Compound	Case	Method	Remark	Result
gaseous Hf(OMe)3(SMe)	name: (methanethiolato)trimethoxohafnium	PBE0-D3(BJ)//ωB97X-D3(BJ)	not checked against measurements; the ion is at best metastable; a dipole-bound anion wouldn't show in this basis	adiabatic electron affinity -0.32 eV
gaseous GeMe2(OtBu)	name: (tert-butoxo)dimethylgermanium	ωB97M-V//ωB97X-D3(BJ)	not checked against measurements	adiabatic electron affinity 1.60 eV
gaseous AlHEt2	name: diethylhydridoaluminium	ωB97M-V//ωB97X-D3(BJ)	not checked against measurements; the ion is at best metastable	adiabatic electron affinity -0.01 eV; anion vertical detachment energy 0.67 eV
gaseous TiCp(NH2)	name: amido(cyclopentadienyl)titanium	PBE0-D3(BJ)//ωB97X-D3(BJ)	not checked against measurements; a ground state's spin is unsure; more diffuse functions might bind the anion more; the ion is at best metastable	adiabatic electron affinity 0.00 eV; anion vertical detachment energy 0.10 eV
gaseous i-C3F7	name: heptafluoroisopropyl radical	PBE0-D3(BJ)//ωB97X-D3(BJ)	this method's mean absolute error is over its lab check's limit	adiabatic electron affinity 2.34 eV
gaseous CF3N	-	ωB97M-V//ωB97X-D3(BJ)	not checked against measurements	adiabatic electron affinity 2.40 eV
gaseous PH(NCO)	name: hydrido(isocyanato)phosphorus	ωB97M-V//ωB97X-D3(BJ)	not checked against measurements	adiabatic electron affinity 1.55 eV
gaseous InH(NiPr2)	name: (diisopropylamido)hydridoindium	ωB97M-V//ωB97X-D3(BJ)	not checked against measurements	adiabatic electron affinity 1.68 eV
gaseous TaO(OMe)3	name: trimethoxooxotantalum	PBE0-D3(BJ)//ωB97X-D3(BJ)	not checked against measurements; the ion is at best metastable	adiabatic electron affinity -0.27 eV; anion vertical detachment energy 1.35 eV
gaseous TiI3	name: titanium triiodide	CCSD(T)//ωB97X-D3(BJ)	not checked against measurements	adiabatic electron affinity 2.48 eV
gaseous EtCp	name: ethylcyclopentadienyl radical	PBE0-D3(BJ)//ωB97X-D3(BJ)	this method's mean absolute error is over its lab check's limit	adiabatic electron affinity 1.61 eV
gaseous NiCl(OMe2)	name: chloro(dimethyl ether)nickel	ωB97M-V//ωB97X-D3(BJ)	not checked against measurements; a ground state's spin is unsure	adiabatic electron affinity (the anion is in loosely held pieces) 0.29 eV
gaseous GaMe(hfac)	name: (hexafluoroacetylacetonato)(methyl)gallium	B2GP-PLYP-D3(BJ)//ωB97X-D3(BJ)	not checked against measurements; a ground state's spin is unsure	adiabatic electron affinity 1.58 eV; anion vertical detachment energy 2.80 eV
gaseous Os(OH)3	name: trihydroxoosmium	CCSD(T)//ωB97X-D3(BJ)	not checked against measurements; a ground state's spin is unsure	adiabatic electron affinity 1.35 eV; anion vertical detachment energy 1.43 eV
gaseous HCOCl	name: formyl chloride	r2SCAN-D4//ωB97X-D3(BJ)	not checked against measurements	adiabatic electron affinity (the anion is in loosely held pieces) 0.66 eV; anion vertical detachment energy (the anion is in loosely held pieces) 3.03 eV
gaseous RuClBr3	name: tribromochlororuthenium	r2SCAN-D4//ωB97X-D3(BJ)	not checked against measurements; a ground state's spin is unsure	adiabatic electron affinity 3.81 eV; anion vertical detachment energy 4.08 eV